{"compound": "Mo-Ag compound MoAg7", "space_group": "I4/mmm", "method": "r2SCAN meta-GGA", "remark": "not the ground state", "density of states within about 0.4 eV of the Fermi energy [states/eV per atom]": 0.357, "Voigt–Reuss–Hill shear modulus [GPa]": 30.76, "VRH-averaged elastic modulus E [GPa]": 83.70, "maximum zone-centre vibrational frequency of the computational cell [1/cm]": 182.2, "largest local magnetic moment (spin contribution) [Bohr magnetons]": 3.214, "Poisson's ratio (Voigt–Reuss–Hill average)": 0.360}
{"compound": "U-Pt-Sn compound UPt4Sn", "space_group": "F-43m", "method": "optB88-vdW", "magnetic moment per atom [μB per atom]": 0.36}